With MACE-MPA-0 (machine-learned potential), we obtain for In3ZnCo8Mn4 in No. 221 a transverse elastic wave velocity in the polycrystal of 2.752 km/s and an elastic-constant Debye temperature T_D of 387.1 K.